Calculated properties

vdW-DF-C09 run on cubic Ir1 Li1 Nb1 Tl1 (F-43m) finished: mean electron mass = 0.34 electron masses
GGA-PBEsol run on orthorhombic Ga2 Mg1 N4 Sn1 (Pmm2) finished: mean electron mass = 0.11 electron masses
GLLB-SC run on NiAs-type magnesium telluride, +1% uniaxial strain along [1-100], other dimensions held finished: mean electron mass = 0.32 electron masses
GGA-PBEsol run on Na4K2I5Cl (C2/m), +3.6% shear strain between [010] and [001] finished: mean electron mass = 0.30 electron masses
v2-sregTM run on MgAsF5 (Immm) (remark: doubtful) finished: mean electron mass = 0.97 electron masses
TM run on rhombohedral Bi1 Rb1 S2 (R3m) finished: mean electron mass = 0.25 electron masses
TASK run on monoclinic C20H14S2 (P2_1/c), at 4 GPa finished: mean electron mass = 1.67 electron masses
GGA-PBEsol run on tetragonal Mg2 N4 Si1 Sn1 (I-42m), at 3 GPa finished: mean electron mass = 0.24 electron masses
GGA-PBEsol run on rhombohedral Cs2 Hg1 Rb2 Sb2 (R-3m), +2% biaxial strain in the (0001) plane finished: mean electron mass = 0.26 electron masses
vdW-DF-C09 run on α-aluminum hydride, at 15 GPa finished: mean electron mass = 0.35 electron masses
r²SCAN run on rhombohedral Cd2 Mg1 Te7 Zn4 (R3m), +0.75% biaxial strain in the (0001) plane finished: mean electron mass = 0.12 electron masses
DFT-LDA run on tetragonal calcium titanate perovskite (remark: doubtful) finished: mean electron mass = 0.75 electron masses
rVV10 run on triclinic C20H16 (P-1), at 1.5 GPa (remark: doubtful: the cell isn't fully relaxed) finished: mean electron mass = 3.55 electron masses
rev-vdW-DF2 run on Sn2GeS6 (R-3), at 3 GPa finished: mean electron mass = 0.32 electron masses
optB88-vdW run on monoclinic C8H4As2 (P2_1/c) finished: mean electron mass = 1.24 electron masses
HSE run on monoclinic Hf1 Mg2 N4 Zr1 (P2/m), -2% biaxial strain in the (001) plane finished: mean electron mass = 0.34 electron masses